Calculated properties

Within transition-state theory on HSE06-D3(BJ)//r2SCAN+rVV10, the reaction O-H* + Ru(EtCp)2 → O-Ru(EtCp)* + EtCpH (Ru(EtCp)2 = bis(ethylcyclopentadienyl)ruthenium) on model of the native oxide film on cobalt, wurtzite CoO(0001) with bridging OH at a surface density of 5.7 nm⁻² (1.40 nm² cell, gas at 10 Pa) (remark: r2SCAN+rVV10 missed its lab check on sticking probabilities) is found to have a log10 of the net rate per site in s⁻¹ at 150 °C, ignoring competing reactions of -14.0, a log10 of the net rate per site in s⁻¹ at 250 °C, ignoring competing reactions of -11.5, a log10 of the net rate per site in s⁻¹ at 350 °C, ignoring competing reactions of -9.8 and a log10 of the net rate per site in s⁻¹ at 450 °C, ignoring competing reactions of -8.5.
Within r2SCAN + Boltzmann transport with a constant mean free path, CaNi2Zn3 intermetallic (P6/mmm, No. 191) (r2SCAN structure) (remark: this method missed its lab check; may not be converged; so anisotropic that a polycrystal's value can lie far from the mean) is found to have an ordinary Hall effect (OHE) coefficient in a weak a-axis magnetic field at 295 K (negative for electrons) of 1.52 ×10⁻¹⁰ m³/C, a 295 K low-field ordinary Hall coefficient (B along c, electrons negative, holes positive) of 0.592 ×10⁻¹⁰ m³/C and an orientation-averaged normal Hall coefficient at 295 K (low field, negative for n-type conduction) of 1.21 ×10⁻¹⁰ m³/C.
Within r2SCAN+rVV10, the band of the Si-Cl stretch of Cl bonded to Si (mixed with the motion of the slab's own bonds; 4 modes per cell) on Cl:Si0.5Ge0.5(100)-2×1 with both atoms of every dimer singly Cl-terminated (1.2 nm² cell) (remark: not checked against measurements; this method's intensities are noisy on Si and Ge, and weak ones by twofold or more; one random arrangement of the alloy) is found to have an integrated IR absorption intensity per cell, polarised along the surface normal of 59 km/mol.
a free-standing (111) slab of polar orthorhombic (Pca21) Hf0.5Zr0.5O2 with 4 cation layers (polar axis c, Hf and Zr in alternate planes, bare) was studied in r2SCAN+rVV10 (remark: not checked against measurements), where its effective coordination number in cation layer 1, counted from the positively polarized surface equals 5.6, its effective coordination number in cation layer 2, counted from the positively polarized surface equals 6.6, its effective coordination number in cation layer 3, counted from the positively polarized surface equals 6.7 and its effective coordination number in cation layer 4, counted from the positively polarized surface equals 5.7.
H at the Σ11 (113)[1-10] symmetric tilt grain boundary in fcc Al (interstitial, 1.08 solute atoms per nm²) was studied in PBEsol + Landauer transport (remark: the same calculation in r2SCAN missed its lab check on pure metals' clean boundaries; may not be converged), where its change in specific resistance relative to the clean grain boundary equals 0.011 fΩ m², its area-specific resistance equals 0.301 fΩ m², its mean electron reflection probability equals 31.3 % and its Landauer conductance per unit cross-sectional area equals 1.041 ×10¹⁵ S/m².
An S atom (in a molecule with no bond to the surface; bonded to H and C) of intact adsorbed PhSH on a-Al2O3 with OH coverage of 7.2 nm⁻² (coverage 0.90 per nm²) was studied in PBEsol ΔSCF on r2SCAN+rVV10 geometries (remark: not checked against measurements; one small patch, and a learned potential made the glass; the surface is metastable, as it has a lower form), where its core-level S 2p3/2 binding-energy shift (relative to S bonded to H and C in gaseous PhSH) equals 0.02 eV.
Within r²SCAN, interstitial O at the Σ9 (114)[1-10] symmetric tilt grain boundary in bcc W (one O atom per 0.21 nm² of boundary, pulled along its normal at 0 K with the lateral lattice held, 34-site bicrystal 4.5 Å across at its narrowest with boundaries 13 Å apart, strain counted from the clean bicrystal's length, tension positive) is found to have a normal stress under 0% tensile strain of -7.1 GPa, a normal stress under 3% tensile strain of 6.6 GPa, a normal stress under 6% tensile strain of 17.6 GPa, a normal stress under 9% tensile strain of 22.1 GPa, a normal stress under 12% tensile strain of 25.5 GPa and a normal stress under 13.5% tensile strain of 26.9 GPa.
O2 adsorbed on Ru(0001) precovered with 1.9 chd per nm² (1.59 nm² cell, chd: 1,3-cyclohexadiene) was studied in rev-vdW-DF2 (remark: an adsorbed state may be short-lived; only a state on top of the layer, and a chemisorbed one may have been missed), where its d_O–O of the adsorbed species equals 1.25 angstrom.
Within r2SCAN+rVV10, the reaction Sr-O + H2O → Sr-OH + H-O of one molecule with one Sr-O bond in a-SrTiO3 (at one 2.65 Å bond picked as typical, with the attacked Sr bonded to 7 O, and the leaving O to 1 Ti and 3 Sr at angles of 101°, 116° and 125° to the bond) (remark: barely checked against measurements; a learned potential made the glass; other bonds change too; probably about 0.2 eV too low, to judge by coupled cluster on molecules; the search is unsure in glasses with a metal; next to no barrier is left with zero-point energy; a higher saddle may lie on the way) is found to have an activation energy Ea from the lowest-energy pre-reaction state at the bond of 0.02 eV.
gallium mononitride (P63mc, No. 186) (wurtzite structure, in shear on (10-10) along [0001], other stresses relaxed) was studied in r²SCAN (remark: not checked against measurements; approximate; only a few wavevectors were tested), where its critical true stress σc (elastic instability occurs first) equals 27.1 GPa and its engineering shear strain at the onset of instability equals 32.5 %.
a-Al2O3/a-SiO2 interface with a nearby oxygen vacancy (5.9 Å into the amorphous SiO2 from interface 1, at a site bonded to 2 Si, Fermi level at the VBM of amorphous Al2O3, against O2 molecules) was studied in HISS (remark: one site in one model; not converged with the cell's size; not checked against measurements), where its defect formation energy in charge state +2 equals 0.57 eV, its defect formation energy in charge state +1 equals 3.57 eV, its defect formation energy in charge state -1 equals 13.11 eV and its defect formation energy in charge state -2 equals 20.21 eV.
A surface N atom (bonded to 2 H and Al; accepting 2 H bonds from N, donating an H bond to N; level with the surface's top heavy atom; one of 6 alike) of (NH2 + H)/AlN(10-10) (one Al-NH2 bond per top Al, one N-H bond per top N) was studied in HSE06 ΔSCF on r2SCAN+rVV10 geometries (remark: its lab check passed, but had no case like this), where its N 1s binding energy (referenced to the vacuum level, calibrated to one measured line) equals 401.88 eV and its N 1s binding energy shift relative to the substrate peak equals 0.94 eV.
Within r2SCAN+rVV10, one Ca atom on a free-standing 1H-MoS2 monolayer with an S tetravacancy, two adjacent sites vacant in both the top and bottom faces (at the transition state for passing through) is found to have a distance of the atom from the monolayer mid-plane of 0.00 angstrom, a Bader effective charge of Ca, positive for electron loss of 1.20 e, a m_Hirshfeld(Ca) of 0.13 μB, a M_tot of 2 μB, a shortest calcium–molybdenum distance of 2.37 angstrom and a shortest calcium–sulfur distance of 2.81 angstrom.
Mn on Ni's site next to a vacancy of Ni in MnP-type NiSi (Pnma) (in the lowest form on its migration path) was studied in r²SCAN (remark: not checked against measurements), where its local moment of the impurity atom equals 1.7 μB and its defect-induced change in total magnetic moment equals 1.6 μB.
A Zn atom (bonded to 5 O; to 4 O without the defect; 2.97 Å from the defect) at an O vacancy (charge +2; the missing O was bonded to 1 In, 1 Ga and 2 Zn; nearest metals Zn at 1.8 Å, In at 2.3 Å, Zn at 2.5 Å, Zn at 3.0 Å and Ga at 3.1 Å) in amorphous In-Ga-Zn oxide (In:Ga:Zn = 1:1:2) was studied in r²SCAN (remark: not checked against measurements; a learned potential made the glass; includes a lasting rearrangement of the glass; without the cell's charged background, about 0.2 eV higher per unit of positive charge; with the core hole its sign may differ), where its initial-state ΔBE(Zn 1s) vs. the Zn mean in the defect-free film equals 0.02 eV and its initial-state ΔBE(Zn 1s) vs. the same atom without the defect equals -0.22 eV.
Within harmonic transition-state theory on optB88-vdW//rev-vdW-DF2, the reaction Ni(iPr-amd)2* → Ni(CH3CH(CH3)NC(CH3)NC(CH3)CH3)(iPr-amd)* + H* on Al/Ni-terminated NiAl(110) precovered with 21.9 Ni per nm² (1.64 nm² cell, iPr-amd: N,N'-diisopropylacetamidinate) (remark: the same calculation in rev-vdW-DF2 missed its lab check on clean surfaces' barriers; the barrier may be far too high, as the path may not begin at the reactant's lowest pose; the surface itself rearranges; may be too fast, as any rise to the separated fragments isn't counted) is found to have a log10 of the forward rate constant in s⁻¹ at 200 °C of 2.3, a log10 of the forward rate constant in s⁻¹ at 300 °C of 4.0, a log10 of the forward rate constant in s⁻¹ at 400 °C of 5.2 and a log10 γ at 300 °C, γ = reaction probability per gas-surface collision of 0.0.